Simulation summary

Compound; Space group; Case; Theory; Ionization potential [eV]
monoclinic barium titanium selenide Ba2Ti3Se8; C2/m; (110) face, 13.2 Å thick layer; TASK; 4.58